Calculations on a neutral Nb vacancy in Hf3NbC4 [R-3m] (32-atom cell, from the pure elements) with DFT-r2SCAN yield a formation energy of 7.53 eV.
With SevenNet-l3i5 (machine-learned potential), we obtain for SrCuMnAs2 [I-4m2] (remark: doubtful: it relaxed to a cell whose proportions differ from the given one's by over 8%) an atomic volume of 20.7 Å³ per atom.
With DFT-r2SCAN, we obtain for the point defect Au_Ag (site 1 of 2) in metallic silver [R-3m] (x_Au = 8.33%) a cell parameter a of 2.908 Å, a lattice constant c of 21.34 Å, an average distance from the dopant site to its 12 nearest neighbors of 2.908 Å and a volumetric strain based on volume per atom of 0.145 %.
With DFT-PBE, we obtain for TiWGe [P-62m] an average DOS within approximately ±0.2 eV of the Fermi level of 0.875 states/eV per atom.